Relaxed structures from a DFT study of these cases:
- an O vacancy with added H near the interface of Al2O3 on GaN(0001)
- an O vacancy near the interface of Al2O3 on GaN(0001)

They can include metastable forms and reference structures, such as a clean host or a free molecule. Learned potentials proposed many of the starting structures, and made any amorphous part.

A periodic cell (Al52Ga75H5N75O78, charge +3), relaxed in HSE06:
285
Lattice="11.4785 0 0 -0.4415 11.47 0 -0.3313 -0.3754 23.6772" pbc="T T T"
N 3.486 0.93 0.008
N 2.576 4.014 0.034
N 8.775 2.464 0.143
N 10.995 4.747 0.133
N 10.126 7.873 0.133
N 7.014 8.542 0.146
N 3.919 9.372 0.146
N 6.581 0.179 0.223
N 0.375 1.703 0.224
N 7.921 5.522 0.213
N 4.803 6.287 0.171
N 0.881 10.162 0.175
N 1.726 7.073 0.262
N 9.215 10.897 0.29
Ga 5.226 1.513 0.703
Ga 2.191 2.225 0.734
Ga 10.509 3.005 0.829
Ga 7.405 3.727 0.772
Ga 4.346 4.489 0.759
Ga 1.269 5.244 0.801
Ga 9.7 6.066 0.816
Ga 3.51 7.583 0.833
Ga 0.383 8.374 0.837
Ga 5.703 9.832 0.808
Ga 2.636 10.669 0.828
Ga 8.341 0.72 0.871
Ga 6.575 6.782 0.855
Ga 8.766 9.071 0.854
Ga 10.998 11.379 0.882
N 5.224 1.463 2.67
N 2.145 2.217 2.687
N 7.428 3.735 2.72
N 4.338 4.502 2.708
N 1.263 5.269 2.736
N 5.679 9.861 2.739
N 8.319 0.694 2.785
N 10.528 2.98 2.757
N 9.666 6.045 2.75
N 6.556 6.801 2.772
N 3.47 7.576 2.757
N 0.382 8.344 2.763
N 8.764 9.091 2.779
N 2.596 10.641 2.752
N 10.983 11.392 2.79
Ga 6.536 0.189 3.377
Ga 3.47 0.96 3.375
Ga 0.387 1.714 3.4
Ga 8.756 2.479 3.408
Ga 5.663 3.231 3.365
Ga 2.579 3.99 3.379
Ga 10.979 4.763 3.403
Ga 7.888 5.517 3.375
Ga 4.783 6.282 3.385
Ga 1.7 7.053 3.396
Ga 10.096 7.824 3.417
Ga 6.995 8.59 3.413
Ga 3.913 9.36 3.4
Ga 0.833 10.12 3.42
Ga 9.203 10.882 3.417
N 6.531 0.183 5.319
N 3.444 0.944 5.321
N 0.367 1.698 5.341
N 8.752 2.469 5.348
N 5.654 3.228 5.309
N 2.557 3.988 5.328
N 10.96 4.754 5.346
N 7.869 5.522 5.318
N 4.771 6.29 5.325
N 1.681 7.046 5.339
N 6.984 8.599 5.348
N 3.89 9.356 5.338
N 10.08 7.816 5.353
N 0.805 10.107 5.353
N 9.196 10.882 5.355
Ga 4.328 4.502 5.944
Ga 6.545 6.803 5.949
Ga -0.073 -0.087 5.996
Ga 8.298 0.679 5.977
Ga 5.206 1.449 5.965
Ga 2.122 2.206 5.991
Ga 10.522 2.967 5.986
Ga 7.418 3.742 5.96
Ga 1.24 5.266 5.99
Ga 9.628 6.028 5.972
Ga 3.444 7.569 5.964
Ga 0.366 8.324 5.996
Ga 8.758 9.097 5.987
Ga 5.652 9.875 5.976
Ga 2.563 10.63 5.982
N -0.074 -0.104 7.948
N 8.288 0.668 7.928
N 5.18 1.446 7.909
N 2.101 2.196 7.95
N 10.515 2.951 7.941
N 7.404 3.736 7.907
N 4.314 4.507 7.885
N 9.607 6.018 7.918
N 6.537 6.817 7.893
N 3.424 7.571 7.911
N 0.354 8.309 7.947
N 8.761 9.094 7.932
N 5.632 9.886 7.922
N 2.534 10.621 7.928
N 1.218 5.258 7.958
Ga 8.732 2.455 8.532
Ga 5.629 3.226 8.515
Ga 2.567 3.98 8.539
Ga 7.833 5.525 8.536
Ga 4.766 6.298 8.485
Ga 6.974 8.616 8.514
Ga 3.862 9.36 8.544
Ga 6.511 0.204 8.575
Ga 3.428 0.918 8.575
Ga 0.34 1.662 8.608
Ga 10.908 4.744 8.563
Ga 1.676 7.048 8.577
Ga 10.066 7.791 8.563
Ga 0.79 10.082 8.612
Ga 9.194 10.884 8.575
N 4.762 6.312 10.413
N 6.469 0.256 10.54
N 3.39 0.898 10.535
N 8.721 2.461 10.471
N 5.605 3.237 10.457
N 2.58 3.971 10.506
N 10.864 4.736 10.544
N 7.784 5.524 10.496
N 10.055 7.758 10.517
N 6.973 8.664 10.452
N 3.84 9.368 10.49
N 9.206 10.894 10.528
N 0.317 1.625 10.604
N 1.684 7.009 10.573
N 0.786 10.012 10.588
Ga 7.372 3.714 11.038
Ga 1.202 5.2 11.012
Ga 6.492 6.864 11.041
Ga 2.102 2.188 11.115
Ga 10.455 2.922 11.113
Ga 4.354 4.553 11.056
Ga 3.474 7.58 11.075
Ga 8.762 9.115 11.05
Ga 5.615 9.921 11.062
Ga 8.274 0.682 11.168
Ga 5.104 1.514 11.183
Ga 9.516 6.018 11.181
Ga 0.324 8.224 11.224
Ga 2.521 10.594 11.216
Ga -0.521 11.267 11.292
H 8.357 0.696 12.712
O 6.526 7.367 12.825
O 7.282 3.335 12.871
O 4.741 4.764 12.922
O 1.033 4.964 12.866
O 3.857 7.506 12.892
O 9.041 8.987 12.897
O 5.304 9.997 12.887
O 4.639 1.967 12.999
O 1.839 2.342 12.959
O 8.968 6.146 13.034
O 10.394 2.958 13.087
O 0.185 7.828 13.138
O -0.265 10.701 13.124
O 2.527 10.801 13.123
Al 8.091 7.697 13.584
Al 5.58 3.311 13.732
Al 0.576 3.422 13.695
Al 5.256 8.383 13.773
Al 8.712 2.848 13.86
Al 4.014 6.063 13.891
Al 0.808 6.359 13.912
Al 10.548 9.196 14.004
Al 4.131 10.866 13.958
Al 2.982 2.281 14.329
Al 1.115 11.047 14.356
Al 9.311 5.703 14.71
O 2.408 6.199 14.739
O 8.634 1.309 14.782
O 6.921 8.603 14.827
O -0.362 5.405 14.925
O 5.496 0.461 15.018
O 4.106 3.538 15.004
O 9.556 7.593 14.999
O 4.229 9.393 14.983
O 8.933 4.038 15.134
O 5.034 6.813 15.1
O 3.047 0.707 15.245
O 6.631 2.954 15.205
O 9.408 10.226 15.235
O 0.443 0.696 15.262
O 1.394 3.077 15.252
O 0.657 9.497 15.268
Al 10.157 0.488 15.357
Al 6.982 1.168 15.579
O 7.576 5.966 15.716
Al 7.877 9.672 15.88
Al 6.463 7.315 16.095
Al 7.405 4.226 16.205
Al 4.452 0.854 16.513
Al 2.52 6.556 16.452
O 7.167 11.083 16.531
Al 0.64 2.054 16.567
O 10.331 1.582 16.749
Al 4.236 3.922 16.705
Al -0.133 5.278 16.68
Al 4.09 9.198 16.671
O 0.794 6.77 16.831
Al 9.482 7.683 16.757
Al 0.859 8.743 16.862
O 2.652 8.244 16.976
O 7.908 8.322 17.07
O 6.101 1.436 17.218
O 5.849 4.498 17.286
O 9.8 6.033 17.285
O 3.761 2.357 17.388
O 3.17 5.234 17.418
O 5.339 8.085 17.353
O 0.151 3.74 17.471
O 10.627 8.796 17.466
O 3.956 10.759 17.507
O 8.431 3.742 17.722
Al 9.427 2.342 17.981
Al 7.066 0.306 18.052
O 1.263 1.552 18.298
Al 9.116 5.092 18.602
O 8.434 1.096 18.719
O 1.261 9.664 18.659
Al 3.507 2.372 19.148
Al 5.863 4.695 19.059
Al 5.114 7.714 19.054
Al 10.309 9.401 19.098
Al 0.474 3.156 19.22
Al 1.519 0.034 19.28
O 7.512 5.568 19.284
O 8.702 10.139 19.314
O 5.917 10.729 19.282
O 10.427 2.24 19.439
O 2.26 3.68 19.408
Al 2.967 5.331 19.369
O 4.671 6.044 19.361
Al 4.111 10.687 19.393
O -0.631 11.069 19.403
O 3.356 0.588 19.521
O 10.618 4.936 19.502
O 1.673 6.677 19.507
O 3.799 8.837 19.475
H 7.395 6.488 19.63
Al 2.081 8.432 19.6
Al 9.811 0.512 19.699
O 4.975 3.318 19.71
O 10.424 7.813 19.929
O 6.607 8.018 19.896
Al 7.175 9.657 19.868
Al -0.042 6.394 19.997
O 1.605 -0.103 21.219
O 0.581 3.5 21.235
O 6.775 2.055 21.35
O 3.135 5.158 21.284
O 3.938 10.641 21.314
O 9.327 0.645 21.422
O 1.872 8.748 21.361
O 3.508 2.302 21.455
O 5.976 4.868 21.518
Al 5.359 2.988 21.615
O 8.934 3.895 21.594
O 7.409 9.669 21.616
O -0.457 6.162 21.7
O 8.139 6.855 21.661
O 4.861 7.678 21.692
O 10.293 9.441 21.735
Al 3.217 0.516 21.771
Al 2.281 3.646 21.817
Al 10.674 4.396 21.933
Al 9.852 7.554 21.897
Al 6.721 8.034 21.936
Al 8.361 2.127 21.954
Al 4.557 5.921 22.006
Al 3.62 9.008 21.98
Al 0.561 9.878 22.015
Al 7.687 5.14 22.06
Al 8.883 10.493 22.162
H 6.288 -0.196 22.881
H 0.016 1.314 22.883
H 1.355 6.698 22.924
N 5.324 2.907 23.645

A periodic cell (Al52Ga75H4N75O79), relaxed in r2SCAN:
285
Lattice="11.4785 0 0 -0.4415 11.47 0 -0.3313 -0.3754 23.6772" pbc="T T T"
N 3.51 0.94 0.022
N 5.669 3.27 0.03
N 2.602 4.02 0.071
N 7.949 5.524 0.057
N 10.166 7.875 0.073
N 7.044 8.553 0.124
N 3.938 9.39 0.144
N 6.603 0.182 0.24
N 0.405 1.714 0.235
N 8.806 2.464 0.164
N 11.04 4.762 0.183
N 4.79 6.3 0.219
N 0.905 10.173 0.167
N 1.747 7.082 0.253
N 9.254 10.916 0.289
Ga 5.252 1.518 0.713
Ga 2.223 2.231 0.736
Ga 7.434 3.765 0.71
Ga 9.677 6.066 0.735
Ga 10.529 3.011 0.832
Ga 4.377 4.493 0.773
Ga 1.306 5.255 0.817
Ga 6.619 6.761 0.769
Ga 3.532 7.607 0.835
Ga 0.398 8.381 0.8
Ga 8.796 9.074 0.797
Ga 5.732 9.823 0.787
Ga 2.662 10.678 0.815
Ga 8.365 0.727 0.864
Ga -0.45 11.385 0.874
N 5.243 1.452 2.695
N 2.165 2.215 2.703
N 7.455 3.74 2.703
N 4.354 4.499 2.736
N 9.677 6.045 2.712
N 6.582 6.793 2.732
N 0.402 8.341 2.746
N 8.791 9.087 2.75
N 5.7 9.853 2.736
N 8.34 0.687 2.791
N 10.553 2.977 2.769
N 1.288 5.274 2.757
N 3.483 7.582 2.769
N 2.614 10.639 2.756
N -0.471 11.391 2.794
Ga 7.907 5.518 3.348
Ga 6.558 0.178 3.37
Ga 3.489 0.956 3.378
Ga 0.408 1.711 3.401
Ga 8.772 2.482 3.39
Ga 5.693 3.23 3.351
Ga 2.599 3.989 3.386
Ga 10.989 4.771 3.382
Ga 4.811 6.285 3.362
Ga 1.718 7.058 3.397
Ga 10.113 7.814 3.386
Ga 7.021 8.575 3.376
Ga 3.934 9.361 3.395
Ga 0.853 10.112 3.41
Ga 9.225 10.871 3.398
N 6.55 0.166 5.322
N 3.456 0.932 5.332
N 8.77 2.458 5.343
N 5.672 3.22 5.311
N 2.569 3.979 5.341
N 10.975 4.748 5.341
N 7.888 5.514 5.307
N 4.789 6.285 5.319
N 1.696 7.038 5.347
N 10.099 7.803 5.339
N 7.005 8.583 5.33
N 3.905 9.345 5.342
N 9.217 10.864 5.348
N 0.384 1.685 5.35
N 0.821 10.092 5.355
Ga 4.342 4.496 5.941
Ga 6.562 6.791 5.942
Ga 8.32 0.663 5.964
Ga 5.223 1.436 5.957
Ga 2.137 2.198 6
Ga 10.539 2.96 5.982
Ga 7.437 3.735 5.95
Ga 1.253 5.257 5.997
Ga 9.644 6.019 5.968
Ga 3.46 7.556 5.968
Ga 0.378 8.309 6
Ga 8.775 9.078 5.979
Ga 5.672 9.854 5.968
Ga 2.579 10.615 5.986
Ga -0.498 11.369 5.997
N 8.307 0.64 7.917
N 5.192 1.423 7.903
N 10.533 2.933 7.942
N 7.42 3.721 7.899
N 4.315 4.494 7.887
N 9.623 6.001 7.919
N 6.548 6.795 7.89
N 3.432 7.549 7.921
N 8.775 9.065 7.929
N 5.644 9.853 7.916
N 2.546 10.598 7.934
N -0.06 -0.127 7.953
N 2.111 2.184 7.96
N 1.229 5.243 7.97
N 0.367 8.285 7.955
Ga 8.746 2.43 8.521
Ga 5.636 3.213 8.499
Ga 7.85 5.511 8.543
Ga 4.779 6.28 8.502
Ga 6.988 8.589 8.526
Ga 6.526 0.172 8.559
Ga 3.435 0.9 8.579
Ga 0.355 1.639 8.624
Ga 2.571 3.967 8.57
Ga 10.921 4.727 8.584
Ga 1.687 7.025 8.612
Ga 10.081 7.769 8.589
Ga 3.875 9.335 8.56
Ga 0.802 10.055 8.627
Ga 9.207 10.852 8.584
N 5.604 3.222 10.425
N 4.772 6.289 10.428
N 6.487 0.206 10.509
N 3.391 0.875 10.527
N 8.731 2.422 10.453
N 2.572 3.953 10.546
N 7.804 5.505 10.499
N 10.072 7.728 10.538
N 6.979 8.625 10.46
N 3.847 9.336 10.506
N 9.211 10.847 10.533
N 0.332 1.59 10.617
N 10.873 4.707 10.557
N 1.692 6.98 10.612
N 0.794 9.977 10.593
Ga 7.377 3.69 11.006
Ga 5.138 1.474 11.143
Ga 10.461 2.887 11.118
Ga 4.358 4.529 11.078
Ga 1.194 5.179 11.097
Ga 6.504 6.831 11.082
Ga 3.487 7.55 11.13
Ga 8.76 9.068 11.096
Ga 5.629 9.881 11.087
Ga 8.28 0.643 11.161
Ga 2.115 2.159 11.168
Ga 9.531 5.991 11.232
Ga 2.524 10.573 11.224
Ga 0.332 8.195 11.29
Ga -0.519 11.225 11.31
H 8.335 0.639 12.695
O 7.258 3.31 12.807
O 4.733 1.845 12.915
O 4.699 4.728 12.943
O 6.537 7.304 12.858
O 3.871 7.46 12.936
O 9.003 8.907 12.923
O 5.326 9.945 12.904
O 1.797 2.35 13.004
O 0.92 4.958 12.95
O 10.357 2.907 13.062
O 9.038 6.105 13.066
O -0.277 10.627 13.112
O 2.505 10.786 13.113
O 0.178 7.792 13.188
Al 5.519 3.231 13.683
Al 8.074 7.615 13.697
Al 8.656 2.792 13.813
Al 0.485 3.405 13.763
Al 5.28 8.325 13.869
Al 4.122 10.83 13.93
Al 3.996 6.032 13.973
Al 10.501 9.146 14.046
Al 0.723 6.324 14.066
Al 1.07 11.035 14.374
Al 2.774 2.273 14.495
O 8.578 1.26 14.732
Al 9.339 5.634 14.76
O 2.37 6.196 14.802
O 6.898 8.564 14.875
O 5.437 0.417 15.031
O 4.021 3.455 14.97
O 9.613 7.595 15.038
O 4.161 9.37 14.964
O 6.594 2.892 15.094
O 8.905 3.957 15.065
O 0.316 0.705 15.196
O -0.388 5.389 15.161
O 5.057 6.755 15.165
O 9.341 10.184 15.204
O 2.943 0.666 15.268
O 1.314 3.035 15.318
O 0.637 9.517 15.305
Al 10.039 0.432 15.407
O 7.627 5.953 15.544
Al 6.934 1.143 15.57
Al 7.799 9.692 15.909
Al 7.322 4.189 16.084
Al 6.508 7.218 16.31
Al 4.413 0.851 16.526
Al 2.402 6.573 16.524
Al 0.469 1.964 16.587
O 7.191 11.156 16.574
Al 4.118 3.895 16.678
Al 4.046 9.25 16.672
Al 9.548 7.804 16.798
O 10.197 1.348 16.888
O 0.684 6.857 16.916
Al 0.859 8.831 16.941
O 2.627 8.264 17.003
Al -0.281 5.311 17.124
O 7.974 8.418 17.09
O 6.059 1.464 17.18
O 5.744 4.308 17.159
O -0.279 3.518 17.289
O 5.357 8.301 17.291
O 3.687 2.327 17.37
O 3.072 5.216 17.414
O 10.637 8.961 17.521
O 3.891 10.8 17.511
O 8.345 3.919 17.574
O 9.652 6.211 17.554
Al 9.535 2.629 17.933
O 6.731 6.381 18.005
Al 7.131 0.495 18.09
O 1.23 1.569 18.245
Al 8.248 5.523 18.376
O 1.346 9.773 18.664
O 8.428 1.379 18.762
Al 5.874 4.735 18.949
Al 5.419 7.56 18.885
O 0.018 5.054 18.996
Al 3.58 2.398 19.147
Al 0.513 3.271 19.193
Al 10.248 9.501 19.165
Al 1.526 0.095 19.278
O 8.657 10.29 19.325
O 5.926 10.949 19.308
O 2.32 3.661 19.417
Al 2.946 5.376 19.412
O 4.623 6.034 19.392
Al 4.152 10.709 19.387
O -0.631 11.151 19.441
O 10.468 2.394 19.474
O 1.821 6.835 19.536
O 3.945 8.874 19.485
O 3.377 0.636 19.566
Al 9.828 0.689 19.648
Al 2.236 8.54 19.571
O 5.016 3.322 19.692
O 7.487 4.947 19.847
Al 0.096 6.483 19.922
O 10.491 7.878 19.937
Al 7.125 9.844 19.936
O 6.563 8.232 19.999
O 1.621 -0.04 21.244
O 0.61 3.491 21.291
O 3.046 5.208 21.338
O 3.987 10.686 21.345
O 9.386 0.714 21.416
O 6.781 2.059 21.444
O 1.918 8.824 21.352
O 3.548 2.343 21.516
O -0.538 6.069 21.536
Al 5.37 3.03 21.607
O 8.149 6.916 21.624
O 9.043 3.835 21.655
O 5.827 4.821 21.713
Al 7.656 5.113 21.686
O 10.315 9.496 21.71
O 7.416 9.788 21.682
Al 3.256 0.551 21.756
Al 2.295 3.655 21.842
Al 9.846 7.539 21.803
O 4.868 7.672 21.774
Al 6.739 8.08 21.868
Al 3.674 9.025 21.947
Al 8.402 2.154 21.954
Al 10.712 4.347 22
Al 4.506 5.94 22.034
Al 0.589 9.916 21.992
Al 8.927 10.563 22.145
H 6.31 -0.183 22.896
H 0.048 1.327 22.891
H 1.414 6.69 22.91
